Simulation summary

r²SCAN run on tantalum aluminum silicide (TaAlSi) (space group No. 43) finished: absorption of a small sphere in water (400 to 700 nm) = 12 μm²/μm³, absorption of a small sphere in water (700 to 1350 nm) = 5.4 μm²/μm³